Computed values

formula; symmetry; functional; magnetization M [μB per atom]
BaSr₃Pt₅; Pbcm; DFT (r2SCAN); 0.00
Ni2FeSbO6; R3; hybrid DFT (HSE06); 0.50